Formula; System; Theory; Remark; Result
perovskite BaTiO3 with 6 La for Ba and 6 Al for Ti in 8 formula units; one quasi-random cell, stress-free, space group Ama2; DFT (PBEsol); not checked against measurements; computed band gap 2.7 eV
antipolar orthorhombic (Pbca) ZrO2 with La on 6.25% of the cation sites and Ta on 6.25% of the cation sites; clamped to the polar phase's (001) plane at +2% biaxial strain, in its own lowest orientation, one quasi-random Zr28La2Ta2O64 cell; HSE06 on r2SCAN+rVV10 geometries; not checked against measurements; computed band gap (counting any defect levels) 5.0 eV
polar orthorhombic (Pca21) Hf0.5Zr0.5O2 with Al on 9.38% of the cation sites and V on 9.38% of the cation sites; stress-free, one quasi-random Hf13Zr13Al3V3O64 cell; DFT (PBEsol); not checked against measurements; computed band gap (counting any defect levels) 1.8 eV
Zn and Ge co-doped wurtzite AlN (16.7% and 16.7% of cation sites, respectively); fully relaxed, one Al32Zn8Ge8N48 SQS, uniform switching through the layered hexagonal (P6_3/mmc) structure; HSE06 on r2SCAN+rVV10 geometries; -; computed band gap (at the transition state) 2.5 eV
SrHfO3 perovskite (1 Zn_Hf + 1 O vacancy per 8 f.u.); most stable of the configurations tested, unstressed, P1 space group; DFT-LDA; not checked against measurements; computed band gap 2.3 eV
Zn-Sn co-doped h-BN-like AlN (4.17% Zn, 4.17% Sn of cation sites), constrained to be planar; unstressed, disorder represented by a single Al44Zn2Sn2N48 quasirandom cell; r2SCAN+rVV10; the same calculation in HSE06 missed its lab check; computed band gap (counting any defect levels) 3.2 eV
polar orthorhombic (Pca21) ZrO2 with Sr on 3.12% of the cation sites, compensating vacancies on 1.56% of the O sites and uncompensated vacancies on 3.12% of the O sites; stress-free, one quasi-random Zr31SrO61 cell, uniform polarization reversal with oxygen crossing the cation planes, through Pbcm; HSE06 on r2SCAN+rVV10 geometries; -; computed band gap (at the transition state) 1.8 eV
Hf0.5Zr0.5O2:N,F in the polar Pca21 orthorhombic phase, 3.12% N and 3.12% F anion-site substitution; unstressed, disorder represented by a single Hf16Zr16O60N2F2 quasirandom cell; hybrid DFT (HSE06); not checked against measurements; computed band gap (counting any defect levels) 5.3 eV